Calculated properties

rhombohedral ordered In0.2Ga0.8As (#160) by HISS => computed minimum direct energy gap 1.164 eV; vs observed: In0.2Ga0.8As (alloy, F-43m): band gap 1.13 eV (film, 300 K, direct; epitaxial single crystal on (100) GaAs, n = 1e17-1e18 cm-3, electroreflectance)
tetragonal cesium lead chloride (#140), lattice fixed to that of CsPbBr3 by DD-r2SCANH => computed minimum direct energy gap 4.408 eV
CdZn4Te5 (R3m) by TPSS => computed band-gap energy 1.1 eV
rhombohedral VWCN (#166) by SevenNet-l3i5 (machine-learned potential) => minimum optical phonon frequency ω_min at the Γ point (imaginary modes negative) -217.4 1/cm
tetragonal Mg2YPt2 (#139) by MS0 => E_form -0.9 eV atom⁻¹
tetragonal Sc2AsN (#123) by TASK => D(E) averaged from about 0.2 eV below to about 0.2 eV above EF 0.041 states/eV per atom
trigonal Ni2CuAl2 (#156) by PET-OMat-S (machine-learned potential) => minimum optical phonon frequency ω_min at the Γ point (imaginary modes negative) 133.1 1/cm
chalcopyrite AgAlSe2 (I-42d), +1% uniaxial strain along [001] by DFT-r2SCAN (remark: without LO-TO splitting) => maximum zone-center phonon frequency (no LO-TO splitting) 358 1/cm
monoclinic PbCd2ZnSe4 (#6), under biaxial strain of -1.2% in the (001) plane by DFT-PBEsol => strain-induced change in total energy 1.384 meV atom⁻¹, mean biaxial stress (tension positive) -0.690 GPa
SrZnOTe (P63mc), +1.5% biaxial strain in the (10-10) plane, other dimensions held by r2SCANh => computed minimum direct energy gap 2.849 eV
monoclinic CrRh2 (#12) by MACE-MPA-0 (machine-learned potential) => E_form 0.0 eV atom⁻¹
Fe2InPb (Imm2) by DFT-r2SCAN => net spin moment 1.2 Bohr magnetons per atom